Simulation summary

r2SCAN with half a core hole gives an O atom (neighbours Zn at 1.85 Å (which has 3 O), Zn at 1.91 Å (4 O), In at 2.08 Å (6 O)) in low-density amorphous InGaZnO$_4$ (4.75 g/cm³) (pristine structure from quench run 2, 1 eV line broadening, absolute energy scale set by the measured peak of ZnO) (remark: such values missed their lab check; a learned potential made the glass) a X-ray absorption onset E$_{onset}$ at the O K edge (0.25 Mb criterion) of 531.27 eV, an O K-edge XAS centroid (528–548 eV) of 538.69 eV, an energy of the 1st of 3 peaks in the oxygen K-edge X-ray absorption spectrum of 534.1 eV, an energy position of oxygen K-edge XANES peak 2 of 3 of 536.4 eV and an O K-edge XANES peak position (peak 3 of 3) of 541.2 eV.